Q: What does LDA + Landauer transport give for Mn at the Σ9 (221)[1-10] symmetric tilt grain boundary in fcc Cu (substituting for Cu, 5.21 solute atoms per nm²) (remark: the same calculation in r2SCAN missed its lab check on pure metals' clean boundaries; what a magnetic solute adds depends strongly on the functional; may not be converged)?
A: The RA_↑ is 0.563 fΩ m² and the spin-down resistance-area product is 1.08 fΩ m².